{"compound": "a rearranged form of bare β-Si3N4(0001), after replacing 1.3 N per nm² by 3 Br each", "system": "1.50 nm² cell", "method": "r2SCAN+rVV10", "remark": "a rebuilt layer, which a real surface needn't reach; from a provisional projection", "⟨ICOHP⟩ of Br–Si bonds, added Br bound to 1 Si [eV]": -7.16, "mean ICOBI per Br–Si bond, added Br with 1 Si neighbours": 0.93}